DFT results

Within vdW-DF2, Si at the As position (site 1 of 3) in As5In8N3 (space group Pmm2, No. 25) (1 of 10 replaced) is found to have a calculated HOMO-LUMO gap of 0.000 eV.

Within optB88-vdW, a neutral Mo-on-Cl antisite (site 3 of 3) in MoS2Cl3 (space group P21/c) (24-atom cell) is found to have a calculated HOMO-LUMO gap of 0.000 eV.

Within DFT-PBEsol, a neutral vacant Sb site (site 2 of 7) in GaAl6Sb7 (gallium aluminum antimonide) (space group R3m, No. 160) (supercell of 42 atoms) is found to have a calculated HOMO-LUMO gap of 0.000 eV.

Within hybrid DFT (HSE06), MgVO3 (magnesium vanadium oxide) (space group Cmcm, No. 63) is found to have a calculated HOMO-LUMO gap of 4.030 eV and a largest local magnetic moment (spin contribution) of 1.025 μB.

Within r2SCAN+SOC, Si at the Sb position (site 3 of 4) in In5Ga2Sb7 (indium gallium antimonide) (space group I-4m2, No. 119) (1 of 14 replaced) is found to have a calculated HOMO-LUMO gap of 0.000 eV.

Vanadium at the Pt position in Zr2PtS6 (zirconium platinum sulfide) (space group P-3m1, No. 164) (1 of 4 replaced) was studied in HSE06+D3(BJ), where its calculated HOMO-LUMO gap equals 0.000 eV, its total spin magnetic moment of the cell equals 1 μB and its largest local magnetic moment (spin contribution) equals 1.465 μB.

Cu at the Zn position (next to 4 Se) in Hg4Se3Te3Zn2 (space group P3m1, No. 156) (1 of 6 replaced) was studied in OFR2 (remark: doubtful: the moment doesn't fit the electron count, so bands are partly filled on this k-mesh), where its calculated HOMO-LUMO gap equals 0.000 eV.

Within DFT-PBEsol, a neutral vacant O site (site 2 of 3) in double perovskite La2LiO6Re (supercell of 40 atoms) is found to have a calculated HOMO-LUMO gap of 0.000 eV.

A neutral vacant S site (next to 4 Pb and 2 Sn) in PbCdSn2S4 (lead cadmium tin sulfide) (space group Pm, No. 6) (supercell of 32 atoms) was studied in hybrid DFT (HSE06), where its calculated HOMO-LUMO gap equals 0.222 eV.

Pb substituting for Ag in LaAgO (space group P4/nmm) (1 in 8) was studied in DFT (r2SCAN), where its calculated HOMO-LUMO gap equals 0.000 eV.

Within DFT-PBEsol, neutral antisite Li on the Cl sublattice in Cs2LiRhCl6 (cesium lithium rhodium chloride) (space group P-3m1, No. 164) (supercell of 30 atoms) is found to have a calculated HOMO-LUMO gap of 0.506 eV.

A neutral vacant As site (site 4 of 7) in In3Ga3AlAs7 (indium gallium aluminum arsenide) (space group P1, No. 1) (supercell of 28 atoms) was studied in hybrid DFT (HSE06), where its calculated HOMO-LUMO gap equals 0.000 eV.

Pt at the Bi position (site 2 of 3) in tsumoite (BiTe) (1 of 18 replaced) was studied in ωB97X (remark: doubtful), where its calculated HOMO-LUMO gap equals 0.000 eV, its total spin magnetic moment of the cell equals 0.500 μB and its largest local magnetic moment (spin contribution) equals 0.232 μB.

stannite CdCu2SnTe4 was studied in SCAN0, where its calculated HOMO-LUMO gap equals 1.299 eV.

Neutral Kr at an interstitial site in Ag2CuPTe4 (space group I-4, No. 82) (supercell of 32 atoms) was studied in r2SCAN+rVV10, where its calculated HOMO-LUMO gap equals 0.095 eV.

Within rSCAN, Bi at the Te position (site 3 of 3) in Ag2BaSSiTe3 (space group P1, No. 1) (Bi doping level: 16.7%) is found to have a calculated HOMO-LUMO gap of 0.000 eV.